- gas-phase ion-pair formation e⁻ + ScCp2 → ScCp⁺ + Cp⁻ + e⁻: ωB97M-V//ωB97X-D3(BJ) (remark: not checked against measurements) 0 K thermochemical threshold energy 8.11 eV
- gas-phase dissociative electron attachment e⁻ + PhOMe → OPh + CH3⁻, parent molecule: anisole: B2GP-PLYP-D3(BJ)//ωB97X-D3(BJ) (remark: not checked against measurements; spin-contaminated) 0 K thermochemical threshold energy 2.87 eV
- gas-phase dissociative ionization e⁻ + TiCl2(NMe2) → TiCl(NMe2)⁺ + Cl + 2 e⁻: B2GP-PLYP-D3(BJ)//ωB97X-D3(BJ) (remark: not checked against measurements) 0 K thermochemical threshold energy 11.56 eV
- the gas-phase dissociative ionization e⁻ + WF3(NH2) → WF2(NH2)⁺ + F + 2 e⁻: B2GP-PLYP-D3(BJ)//ωB97X-D3(BJ) (remark: not checked against measurements; a ground state's spin is unsure) 0 K thermochemical threshold energy 12.97 eV